MgCrO₄ (C2/m) by NEVPT2 → Ni²⁺ ³T_2 absorption band energy 1.071 eV, ³T1(F) crystal-field transition energy of divalent nickel 1.81 eV, Ni(II) ³T1(P) d–d band energy 3.42 eV
MgTeO4 (P21/c) by NEVPT2 → Ni²⁺ ³T_2 absorption band energy 0.927 eV, ³T1(F) crystal-field transition energy of divalent nickel 1.64 eV, Ni(II) ³T1(P) d–d band energy 3.31 eV
geikielite (MgTiO₃) (R-3) by NEVPT2 → Ni²⁺ ³T_2 absorption band energy 0.997 eV, ³T1(F) crystal-field transition energy of divalent nickel 1.69 eV, Ni(II) ³T1(P) d–d band energy 3.30 eV
Mg6SiO8 (Fm-3m) by NEVPT2 → Ni²⁺ ³T_2 absorption band energy 1.152 eV, ³T1(F) crystal-field transition energy of divalent nickel 1.95 eV, Ni(II) ³T1(P) d–d band energy 3.51 eV
La₂ZnTiO₆ (P2₁/c) by NEVPT2 → Ni²⁺ ³T_2 absorption band energy 1.069 eV, ³T1(F) crystal-field transition energy of divalent nickel 1.81 eV, Ni(II) ³T1(P) d–d band energy 3.39 eV
farringtonite (Mg₃(PO₄)₂), ion: Ni2+, site: Mg by NEVPT2 → Ni²⁺ ³T_2 absorption band energy 0.88 eV, ³T1(F) crystal-field transition energy of divalent nickel 1.53 eV, Ni(II) ³T1(P) d–d band energy 3.18 eV
rock-salt MgO, ion: Ni2+, site: Mg by NEVPT2 → Ni²⁺ ³T_2 absorption band energy 1.163 eV, ³T1(F) crystal-field transition energy of divalent nickel 1.98 eV, Ni(II) ³T1(P) d–d band energy 3.51 eV
MgTa₂O₆ (Pbcn) by NEVPT2 → Ni²⁺ ³T_2 absorption band energy 0.906 eV, ³T1(F) crystal-field transition energy of divalent nickel 1.58 eV, Ni(II) ³T1(P) d–d band energy 3.21 eV